formula	space group	system	functional	remark	formation energy [eV]
Zr8C4O3	C2/m	neutral O vacancy (site 1 of 2), 30-atom cell, from the pure elements	HSE06	doubtful: it includes the strain energy of another functional's geometry	4.84
tetragonal IrRh4Al5	P4/mmm, #123	neutral aluminum on the iridium site, 40-site supercell, all Δμ = 0 relative to the elemental phases	PBEsol	-	2.36
tetragonal BaPtSi3	I4mm, #107	neutral silicon-site vacancy (5-fold site), 25-site supercell, all Δμ = 0 relative to the elemental phases	PBEsol	-	1.57
trigonal ZrCo3Ni3Ge6	P31m, #157	neutral cobalt-site vacancy, 39-site supercell, all Δμ = 0 relative to the elemental phases	PBEsol	-	0.98
ScPtAg	P4/nmm	neutral Sc-on-Ag antisite, 24-atom cell, from the pure elements	MACE-MPA-0 (machine-learned potential)	-	0.30
Rh2NiInB	P4/mmm	neutral In vacancy, 30-atom cell, from the pure elements	r2SCAN+rVV10	-	4.14
tetragonal Ta8Cr	I4/mmm, #139	neutral tantalum-site vacancy (8-fold site), Ta-rich case, periodic cell with 27 atoms	r2SCAN	-	2.93
tetragonal Cs2TeCl4I2	I4/m, #87	neutral tellurium on the iodine site, 36-site supercell, all Δμ = 0 relative to the elemental phases	LDA	doubtful: it includes the strain energy of another functional's geometry	2.35
monoclinic tantalum tetrachloride	C2/m, #12	neutral chlorine-site vacancy (site 2 of 3), Cl-rich case, periodic cell with 40 atoms	PET-OMat-S+D3(BJ) (machine-learned potential)	-	3.25
cubic ScNi4Cu	F-43m, #216	neutral copper on the nickel site, 24-site supercell, all Δμ = 0 relative to the elemental phases	r2SCAN+rVV10	doubtful: it includes the strain energy of another functional's geometry	0.08
rhombohedral Mg2Ni3As	R-3m, #166	neutral arsenic on the nickel site, 24-site supercell, all Δμ = 0 relative to the elemental phases	PET-OMat-S (machine-learned potential)	-	1.24
rhombohedral CaScAu4Al2	R-3m, #166	neutral gold-site vacancy (10-fold site), 32-site supercell, all Δμ = 0 relative to the elemental phases	r2SCAN	-	0.73